Computed values

When the reaction Ru(acac)3(g) + 24 H2O(g) → Ru(s) + 15 CO2(g) + 69/2 H2(g) (acac: acetylacetonate) is calculated with ωB97M-V with measured sublimation enthalpies (remark: this method missed its lab check), the reaction enthalpy at 298 K is 10.87 eV.
We ran ωB97M(2) with measured sublimation enthalpies on the reaction MoO2Cl2(g) + 1/2 chd(g) → Mo(s) + 1/3 C6H6(g) + CO2(g) + 2 HCl(g) (chd: 1,3-cyclohexadiene) (remark: the same calculation in ωB97M-V missed its lab check) and found that its reaction enthalpy at 298 K is 0.44 eV.
We ran ωB97M(2) with measured sublimation enthalpies on the reaction IrCp(CO)2(g) + 5/6 O3(g) → Ir(s) + 5/6 CpH(g) + 17/6 CO(g) + 5/6 O2(g) (remark: the same calculation in ωB97M-V missed its lab check) and found that its reaction enthalpy at 298 K is -1.13 eV.
When the reaction RhH(CO)4(g) + 4 O3(g) → Rh(s) + 4 CO2(g) + 1/2 H2(g) + 4 O2(g) is calculated with ωB97M-V with measured sublimation enthalpies (remark: this method missed its lab check), the reaction enthalpy at 298 K is -18.51 eV.